monoclinic Hf$_2$ZrAu$_6$ in C2/m by DFT-r2SCAN => reflectance (450 nm) 45 %, reflectance (550 nm) 48 %, reflectance (633 nm) 48 %, reflectance (650 nm) 48 %
tetragonal MnNiRh$_4$Ga$_2$ in P4/mmm by DFT-r2SCAN => elastic constant (C11) 361 GPa, elastic constant (C12) 113 GPa, elastic constant (C13) 160 GPa, elastic constant (C33) 308 GPa, elastic constant (C44) 123 GPa, elastic constant (C66) 74.4 GPa
hexagonal LiBaPO$_4$ in P6$_3$ by r²SCAN shifted to the HSE06 gap => refractive index at 589 nm (across c) 1.64, refractive index at 589 nm (along c) 1.65
hexagonal Zr$_2$TiZn$_6$ in P6/mmm by DFT-r2SCAN => electrons per atom (filled shells, Zr 4d) 3.6, band centre from the Fermi level (filled shells, Zr 4d) -1.78 eV, electrons per atom (filled shells, Ti 3d) 3.2, band centre from the Fermi level (filled shells, Ti 3d) -1.29 eV, electrons per atom (filled shells, Zn 3d) 9.9, band centre from the Fermi level (filled shells, Zn 3d) -7.26 eV
monoclinic CaMnInCl$_5$ in C2/c by r²SCAN+U+rVV10 => hole mass (at 8° from [101]) 1.3 m_e, hole mass (along b) 2.2 m_e, hole mass (at 2° from [10−1]) 8.0 m_e
hexagonal ZrAuAl in P6$_3$mc by DFT-r2SCAN => energy of formation -0.70 eV/atom
tetragonal Mg$_4$NiPt$_3$ in I4/mmm by DFT-r2SCAN => nearest neighbours (Mg–Ni) 2.69 Å, nearest neighbours (Mg–Pt) 2.69 Å
LaNi5As2 in Immm by DFT-r2SCAN => states at the Fermi level per eV per atom of its element (La 5d) 0.40, states at the Fermi level per eV per atom of its element (La 4f) 0.077, states at the Fermi level per eV per atom of its element (Ni 3d) 0.86, states at the Fermi level per eV per atom of its element (As 4s) 0.028, states at the Fermi level per eV per atom of its element (As 4p) 0.42
AsS2 in C2/m by r²SCAN+rVV10 => hole mass (along b) 0.21 m_e, hole mass (along a) 0.24 m_e, hole mass (normal to the ab plane) 22 m_e
orthorhombic RbTlAu$_2$S$_2$ in Amm2 by DFT-HSE06 => calculated band gap 1.89 eV
C11H11ClN2O in P21 by r²SCAN+rVV10 => mean electron mass 10.00 m_e
AlPuF6 in Fm-3m by DFT-r2SCAN => nearest neighbours (Al–F) 1.81 Å, nearest neighbours (Pu–F) 2.29 Å